Computed values

r2SCAN+rVV10 run on Y-for-Zr substitution at the (010)-plane 180° ferroelectric domain wall in o-phase (Pca2_1) ZrO₂, tetragonal mode in phase across the wall, in-register polar layers, -1 charge state, defect position (0, 0, 0) in nonpolar parent cell units, one defect every 54 Å² of wall finished: distance from Y to its nearest bonded neighbor at the lowest-energy domain-wall site = 2.20 Å, net Bader charge of Y at its preferred position at the wall = 2.25 e, shortest Y bond length in the preferred domain = 2.16 Å, Bader charge on Y in the energetically favored domain = 2.25 e
r2SCAN+rVV10 run on Y_Hf + V_O complex at the (010)-plane 180° domain wall in Pca2₁ orthorhombic HfO₂, for a complex in the +1 charge state at (0, 0, 0) and (0.25, -0.25, 0.25) of the nonpolar parent cell, 3-fold oxygen site, one complex per 53 Å² of Pbca-like wall, tetragonal distortion inverted, polar layers in registry finished: distance from Y to its nearest bonded neighbor at the lowest-energy domain-wall site = 2.16 Å, net Bader charge of Y at its preferred position at the wall = 2.24 e, shortest Y bond length in the preferred domain = 2.17 Å, Bader charge on Y in the energetically favored domain = 2.24 e